First-principles data

r2SCAN+rVV10 gives LaY2Bi3 (space group No. 71) an interband ε2 (3 eV) of 13 and an interband ε2 (5 eV) of 9.1.
r2SCAN+U predicts that CsMgUBr6 (space group No. 163) has a band centre from the valence band top (filled shells, Br 4p) of -3.33 eV.